C18 Ga17 Ge1 Nb36 (P-6m2) | r2SCAN | ρ 7.69 g/cm^3 | energy relative to competing phases 1 meV atom⁻¹ | cohesion energy 6.45 eV per atom | DOS at the Fermi level 0.39 per eV per atom
In3AsSe6 (P-1) | r2SCAN | ρ 5.23 g/cm^3 | energy relative to competing phases 39 meV atom⁻¹ | cohesion energy 3.04 eV per atom
BaTe3 (P-421m) | r2SCAN+rVV10 | ρ 6.16 g/cm^3 | energy relative to competing phases -10 meV atom⁻¹ | cohesion energy 3.52 eV per atom
Ir1 O4 Ti1 (Cmmm) | r2SCAN | ρ 7.94 g/cm^3 | energy relative to competing phases 72 meV atom⁻¹ | cohesion energy 5.93 eV per atom | DOS at the Fermi level 0.38 per eV per atom
TiFe14Ge (Cmmm) | r2SCAN | ρ 7.79 g/cm^3 | energy relative to competing phases 31 meV atom⁻¹ | cohesion energy 4.68 eV per atom | DOS at the Fermi level 0.49 per eV per atom
Ag16 B15 Se32 Zn1 (I-4) | r2SCANh | ρ 6.02 g/cm^3 | energy relative to competing phases 57 meV atom⁻¹
ordered TiGe1.5Si0.5 (C222_1) | PBEsol | ρ 6.28 g/cm^3 | energy relative to competing phases 14 meV atom⁻¹ | DOS at the Fermi level 0.38 per eV per atom
Sr8Pd23MoO32 (I-4m2) | HSE06 | ρ 7.86 g/cm^3 | energy relative to competing phases 78 meV atom⁻¹
Fe1 Hg12 Mg3 Se16 (I-43m) | r2SCAN+rVV10 | ρ 7.05 g/cm^3 | energy relative to competing phases 42 meV atom⁻¹ | cohesion energy 2.40 eV per atom
Li2 O4 Sn1 Zn1 (I-4m2) | r2SCAN | ρ 5.55 g/cm^3 | energy relative to competing phases 37 meV atom⁻¹ | cohesion energy 4.30 eV per atom
Cu5V2O10 (P21/c) | r2SCAN+U | ρ 4.84 g/cm^3 | energy relative to competing phases 15 meV atom⁻¹; vs measured: density 4.96 g/cm³ (stoiberite, calculated from X-ray cell)
double perovskite La2MgTiO6 | r2SCAN | ρ 6.07 g/cm^3 | energy relative to competing phases -29 meV atom⁻¹ | cohesion energy 6.69 eV per atom
Bi1 La1 Pd1 (F-43m) | r2SCAN+rVV10 | ρ 9.23 g/cm^3 | energy relative to competing phases -83 meV atom⁻¹ | cohesion energy 4.83 eV per atom
Ag4 Ir3 O32 S8 W1 (P-1) | r2SCANh | ρ 5.33 g/cm^3 | energy relative to competing phases 54 meV atom⁻¹
O4 Ra1 Sr1 (C2/m) | r2SCAN+rVV10 | ρ 6.27 g/cm^3 | energy relative to competing phases 64 meV atom⁻¹ | cohesion energy 4.54 eV per atom
NaCd2In6 (P42/mnm) | r2SCAN+rVV10 | ρ 7.09 g/cm^3 | energy relative to competing phases 44 meV atom⁻¹ | cohesion energy 2.22 eV per atom | DOS at the Fermi level 0.41 per eV per atom
ordered Ga0.5Al0.5P (P-4m2) | r2SCAN+rVV10 | ρ 3.25 g/cm^3 | energy relative to competing phases 4 meV atom⁻¹ | cohesion energy 4.09 eV per atom
Ag6 Ga1 Mg3 (P2_1/m) | r2SCAN | ρ 7.48 g/cm^3 | energy relative to competing phases 17 meV atom⁻¹ | cohesion energy 2.65 eV per atom | DOS at the Fermi level 0.26 per eV per atom
Hf4 N5 Nb1 (I4/m) | r2SCAN | ρ 12.74 g/cm^3 | energy relative to competing phases 47 meV atom⁻¹ | cohesion energy 7.38 eV per atom | DOS at the Fermi level 0.23 per eV per atom
Ca3 Ni4 O32 S8 Zn1 (C2/m) | r2SCAN+U | ρ 3.48 g/cm^3 | energy relative to competing phases 21 meV atom⁻¹
2H-NbSe2 (P6_3/mmc), spin polarization neglected | r2SCAN+rVV10 | ρ 6.18 g/cm^3 | cohesion energy 5.05 eV per atom | DOS at the Fermi level 0.962 per eV per atom; vs measured: NbSe2 (P63/mmc): density 6.28 g/cm³
Pt1 Sb1 Ti6 (Pm-3) | PBEsol | ρ 7.74 g/cm^3 | energy relative to competing phases -8 meV atom⁻¹ | DOS at the Fermi level 0.77 per eV per atom
K2ThF6 (P-62m) | r2SCAN+rVV10 | ρ 5.06 g/cm^3 | energy relative to competing phases -34 meV atom⁻¹ | cohesion energy 5.43 eV per atom; vs measured: density 4910 kg/m³ (hexagonal)
Ir1 Sr3 (Cmcm) | vdW-DF-cx | ρ 5.47 g/cm^3 | energy relative to competing phases 7 meV atom⁻¹ | DOS at the Fermi level 0.62 per eV per atom
As1 Te2 (C2/m) | r2SCAN+D4 | ρ 6.14 g/cm^3 | energy relative to competing phases 60 meV atom⁻¹ | DOS at the Fermi level 0.37 per eV per atom
Mo2 O3 (R-3c) | r2SCAN | ρ 7.62 g/cm^3 | energy relative to competing phases 27 meV atom⁻¹ | cohesion energy 5.83 eV per atom | DOS at the Fermi level 0.12 per eV per atom
O1 Ti2 Zn1 (Cmcm) | r2SCAN | ρ 5.88 g/cm^3 | energy relative to competing phases 97 meV atom⁻¹ | cohesion energy 4.89 eV per atom | DOS at the Fermi level 0.50 per eV per atom
orthorhombic CrAs, spin polarization neglected | r2SCAN | ρ 7.59 g/cm^3 | cohesion energy 3.19 eV per atom | DOS at the Fermi level 0.776 per eV per atom; vs measured: CrAs (B31 (MnP type), Pnma): density 6.81 g/cm³
Sb3 Se6 Tb1 (P2_1/m) | r2SCAN+rVV10 | ρ 5.97 g/cm^3 | energy relative to competing phases 11 meV atom⁻¹
trigonal Te | r2SCAN+rVV10 | ρ 6.19 g/cm^3 | cohesion energy 2.51 eV per atom; vs measured: density 6.24 g/cm³ (hexagonal-rhombohedral, 293 K), cohesive energy 2.04 eV per atom (heat of atomisation)
Al1 Br1 Te1 (Pnma) | r2SCAN+rVV10 | ρ 4.00 g/cm^3 | cohesion energy 3.44 eV per atom
ZnH6C5O4 (P2/c) | r2SCAN+rVV10 | ρ 2.22 g/cm^3 | energy relative to competing phases 105 meV atom⁻¹ | cohesion energy 4.81 eV per atom